* adsorbed cyclo[CH(Si)CHCHCHCH] on the Si-terminated tetragonal MoSi2(112) surface: rev-vdW-DF2 shortest Si-Si bond length at the adsorbate/surface interface 2.33 angstrom, closest Si(ads)–Mo(surf) contact 2.73 angstrom, closest C(ads)–Si(surf) contact 2.08 angstrom, intra-adsorbate Si–C bond length 1.88 angstrom, r_max(C–C), adsorbate-internal bonds 1.56 angstrom